Simulation summary

1. La₂NiAg (P2₁/m), neutral vacant silver site (Va_Ag), 32-atom cell, from the pure elements: r²SCAN+SOC (remark: doubtful: it includes the strain energy of another functional's geometry) formation energy 0.79 eV
2. CoPt₄ (I4/m), (110) surface, 8.6 Å film: GGA-PBEsol ⟨d_NN⟩ 2.605 Å, extent of the slab's atomic coordinates along the surface normal 7.369 Å, shortest interatomic contact 2.577 Å
3. SrRhAl₄Si₂ (P4/mmm), silver atom occupying a rhodium lattice site (Ag_Rh), 12.5% Ag: GGA-PBEsol average DOS within approximately ±0.4 eV of the Fermi level 0.259 states/eV per atom
4. TiTa₂NbCo₈ (Pmm2), neutral antisite titanium on the tantalum sublattice (Ti_Ta) (next to 12 Co, 2 Ta and 2 Ti), 24-atom cell, from the pure elements: TM (remark: doubtful: it includes the strain energy of another functional's geometry) formation energy -0.15 eV
5. PtPdNi2 (R-3m): AM05 average DOS within approximately ±0.4 eV of the Fermi level 1.548 states/eV per atom, degree of spin polarisation around E_F -43.02 %, largest local magnetic moment (spin contribution) 0.710 μB
6. Sc₅Al₃N₈ (P4mm), neutral vacant aluminum site (Va_Al) (site 2 of 2), 32-atom cell: HSE06 hybrid DFT (remark: doubtful: the moment doesn't fit the electron count, so bands are partly filled on this k-mesh) calculated largest gap near E_F 0.249 eV, calculated gap between the highest occupied and lowest unoccupied levels 0.000 eV, net spin magnetic moment per cell 2.5 μB, largest local magnetic moment (spin contribution) 0.690 μB
7. TmAu2 (I4/mmm), (001) surface, 9.0 Å film: SevenNet-l3i5 (machine-learned potential) surface energy γ 0.87 J m-2
8. Sr₃SSe₂ (Immm), neutral vacant selenium site (Va_Se), 30-atom cell: r2SCAN meta-GGA net spin magnetic moment per cell 0.002 μB, largest local magnetic moment (spin contribution) 0.000 μB